Computed values

compound; symmetry; case; functional; computed band gap E_g [eV]
triclinic Be₄Si₄SbNAs₆; P1; -; HSE06 hybrid DFT; 0.6
(112̄0)-oriented trigonal AlCu₃ surface; P3m1; slab thickness = 5.3 Å; HSE06 hybrid DFT; 0.0
Rb4Hg2O; C2/m; (010) surface, 4.2 Å film; r2SCAN meta-GGA; 0.0
In₅Ag; -; (110) film, thickness ≈ 9 Å, Cd substituted for the outermost In; HSE06 hybrid DFT; 0.0